ordered W0.4Mo0.6S1.8Se0.2 [Cm, no. 8]
functional: HSE06+D3(BJ)
calculated lowest direct bandgap: 2.143 eV
hole effective mass m_h* harmonically averaged over directions: 0.667 m_e

Ta7Ni6 [R-3m, no. 166]
functional: r²SCAN
cell volume per atom: 14 Å^3/atom